Computed values

compound  system  method  remark  initial-state Ga 1s binding-energy shift (relative to its element's mean in the defect-free film) [eV]  initial-state Ga 1s binding-energy shift (relative to the same atom without the defect) [eV]
InGaZnO4 in the amorphous state  Ga atom (bonded to 5 O; 2.42 Å from the defect) at interstitial H (charge -1; as H on metal; nearest metals In at 1.7 Å, Ga at 2.4 Å, In at 2.6 Å, In at 3.1 Å and In at 3.2 Å)  r²SCAN  not checked against measurements; a learned potential made the glass; usually not the lowest form at this charge; without the cell's charged background, about 0.2 eV higher per unit of positive charge; with the core hole its sign may differ  -0.07  -0.17